Computed values

Ti<sub>4</sub>MoC<sub>4</sub> (I4/m, No. 87), (100) slab, film 10.1 angstroms in thickness
functional: DFT (r2SCAN)
computed band gap: 0.00 eV

Hg3ZnSe4 (I-42m)
functional: hybrid DFT (HSE06)
hole mass (harmonic mean over directions): 0.088 m_e